crystal  space group  functional  formation energy referenced to the C2/m phases of YVOSe₂ and YFeOSe₂ [meV/atom]  Hill-averaged Poisson ratio  longitudinal wave speed c_L in a polycrystal [km s⁻¹]  v_t (polycrystal) [km s⁻¹]  Debye temperature Θ_D from the average sound velocity [K]
Y₂VFeO₂Se₄  C2/m  DFT (PBEsol)  -41.25  0.256  5.352  3.067  400.7